Simulation summary

alpha-trilithium antimonide; LDA (remark: doubtful: it includes the strain energy of another functional's geometry); formation energy: -0.69 eV atom⁻¹
CuAl2-type FeZr₂; r²SCAN; formation energy: 0.04 eV atom⁻¹
PtNiCuAl3 in P3m1; LDA; formation energy: -0.65 eV atom⁻¹
tetragonal Fr₂KBiH₂F₄ in I4/mmm; r2SCAN+D4; formation energy: -1.89 eV atom⁻¹
AlGeSi6 in R3; vdW-DF (remark: doubtful: it includes the strain energy of another functional's geometry); formation energy: 0.24 eV atom⁻¹
Zr6Ga2FeN3 in C2/m; r²SCAN; formation energy: -1.12 eV atom⁻¹
monoclinic MgHgZn₂TeSe₃ in Cm; r²SCAN; formation energy: -0.76 eV atom⁻¹
monoclinic BaAg₂SiSe₂Te₂ in C2; r²SCAN; formation energy: -0.78 eV atom⁻¹
orthorhombic LaPdNi₄ in Cmmm; rev-vdW-DF2 (remark: doubtful: it includes the strain energy of another functional's geometry); formation energy: -0.37 eV atom⁻¹
tetragonal CdPbSb₂ in I-42d; r²SCAN; formation energy: -0.01 eV atom⁻¹
orthorhombic In₄AlP₄As in Imm2; r2SCAN+D3(BJ); formation energy: -0.41 eV atom⁻¹
Ag2BiGaS4 in I-4; r²SCAN; formation energy: -0.42 eV atom⁻¹